Calculated properties

According to r2SCAN+rVV10, the reaction O-SiMe3* + H2O2 → O-SiMe2(OMe)* + H2O (oxidant's insertion; following O-H* + SiMe3(NMe2) → O-SiMe3* + HNMe2; the grafted Si is bonded to one O of the surface) on α-cristobalite SiO₂(101) with 4.9 single Si-OH groups per nm² (cell cross-section 1.63 nm² parallel to the surface) has a transition-state interatomic distance of the Si–O bond made in the reaction of 1.85 Å, a transition-state interatomic distance of the C–O bond made in the reaction of 2.16 Å, a transition-state interatomic distance of the H–O bond made in the reaction of 2.02 Å, a transition-state interatomic distance of the Si–C bond broken in the reaction of 2.13 Å, a TS bond length of the O–O bond that is cleaved of 1.81 Å and a transition-state interatomic distance of the O–H bond broken in the reaction of 1.00 Å. At the r2SCAN+rVV10 level, the etch step (*Si)2(*SiH)SiH + H2O(g) → (*Si)2SiH(OH) + *SiH2 (H2O breaking the Si-Si dimer bond) on Si(100)-(2×1) surface with every surface dimer terminated by one H per atom (simulation cell with a 1.18 nm² cross-section parallel to the surface) shows a r(Si-O) at the TS, bond formed of 1.92 Å, a r(Si-H) at the TS, bond formed of 2.28 Å, an oxygen-hydrogen distance in the transition-state geometry, for the bond that breaks of 1.00 Å, a Si-Si distance at the transition state, a bond that the reaction breaks of 3.05 Å and a lower bound on the imaginary frequency of the transition state of 234 cm⁻¹.